{"formula": "the reaction N2H4* → 2 NH2* on Mo(321) precovered with 3.0 (CH3)3CN per nm²", "case": "1.67 nm² cell", "xc": "harmonic transition-state theory on rev-vdW-DF2", "remark": "this method missed its lab check on clean surfaces' barriers; the layer has a lower arrangement that the search missed; the layer rearranges into a higher form than its reference, and a lower one may exist; the search may have missed a lower arrangement of the layer", "base-10 logarithm of the forward reaction rate constant in s⁻¹ at 200 °C": 11.7, "base-10 logarithm of the forward reaction rate constant in s⁻¹ at 300 °C": 12.0, "base-10 logarithm of the forward reaction rate constant in s⁻¹ at 400 °C": 12.2, "common logarithm of the rate constant of the back reaction in s⁻¹ per site, at 300 °C and unit coverages": -18.1}
{"formula": "the reaction (CH3)2NNH2* → N(CH3)2* + NH2* on Rh(111) precovered with 3.0 PF3 per nm²", "case": "1.01 nm² cell", "xc": "harmonic transition-state theory on r²SCAN+rVV10//rev-vdW-DF2", "remark": "the same calculation in rev-vdW-DF2 missed its lab check on clean surfaces' barriers; the layer rearranges into a higher form than its reference, and a lower one may exist; the slab's lower magnetic state isn't used; may be too fast, as any rise to the separated fragments isn't counted", "base-10 logarithm of the forward reaction rate constant in s⁻¹ at 200 °C": 6.7, "base-10 logarithm of the forward reaction rate constant in s⁻¹ at 300 °C": 8.0, "base-10 logarithm of the forward reaction rate constant in s⁻¹ at 400 °C": 8.9}
{"formula": "the reaction CH3CH2I* → CH2CH2I* + H* on Ru(0001) precovered with 4.9 I per nm²", "case": "1.02 nm² cell", "xc": "harmonic transition-state theory on RPBE//rev-vdW-DF2", "remark": "the reactant is unbound in this method, so this means little", "base-10 logarithm of the forward reaction rate constant in s⁻¹ at 200 °C": -3.4, "base-10 logarithm of the forward reaction rate constant in s⁻¹ at 300 °C": -0.7, "base-10 logarithm of the forward reaction rate constant in s⁻¹ at 400 °C": 1.3}
{"formula": "surface reaction CH3OH(ads) → CH3O(ads) + H(ads) on Ir(211) precovered with 1.6 ethylcyclopentadienyl groups per nm²", "case": "1.82 nm² cell", "xc": "harmonic transition-state theory on RPBE//rev-vdW-DF2", "base-10 logarithm of the forward reaction rate constant in s⁻¹ at 200 °C": 10.0, "base-10 logarithm of the forward reaction rate constant in s⁻¹ at 300 °C": 10.5, "base-10 logarithm of the forward reaction rate constant in s⁻¹ at 400 °C": 10.9, "common logarithm of the rate constant of the back reaction in s⁻¹ per site, at 300 °C and unit coverages": 3.7}
{"formula": "reaction Zr(N(CH3)2)4* → Zr(CH3NCH2)(N(CH3)2)3* + H* on Al-terminated D023-ZrAl3(110)", "xc": "harmonic transition-state theory on optB88-vdW//rev-vdW-DF2", "remark": "the same calculation in rev-vdW-DF2 missed its lab check on barriers; the barrier may be too low, as DFT didn't follow the whole path", "base-10 logarithm of the forward reaction rate constant in s⁻¹ at 200 °C": 5.7, "base-10 logarithm of the forward reaction rate constant in s⁻¹ at 300 °C": 7.0, "base-10 logarithm of the forward reaction rate constant in s⁻¹ at 400 °C": 7.9, "common logarithm of the rate constant of the back reaction in s⁻¹ per site, at 300 °C and unit coverages": 3.3, "base-10 logarithm of the reactive sticking coefficient at 300 °C": 0.0}